Calculated properties

compound  space group  method  remark  E − E(P42/nmc) [meV per atom]
HfS₂  P2₁/c  DFT-LDA  -  -190.1
monoclinic HfO₂  P2₁/c  MACE-MPA-0 (machine-learned potential)  -  -46.70
ZrS₂  P2₁/c  PET-MAD-S 1.6 (machine-learned potential)  -  -177.1
anatase TiO₂  I4₁/amd  revPBE  doubtful: it includes the strain energy of another functional's geometry  -163.3